optB86b-vdW gives RhAg in P4/mmm a direction-averaged ρλ of 6.093 10⁻¹⁶ Ω m², a basal-plane resistivity scaling figure of merit (ρ$_{0λ}$) of 5.375 10⁻¹⁶ Ω m² and a ρλ along the c-axis of 8.316 10⁻¹⁶ Ω m².
PBEsol predicts that AuCo in P4/mmm has a direction-averaged ρλ of 6.797 10⁻¹⁶ Ω m², a basal-plane resistivity scaling figure of merit (ρ$_{0λ}$) of 6.962 10⁻¹⁶ Ω m² and a ρλ along the c-axis of 6.489 10⁻¹⁶ Ω m².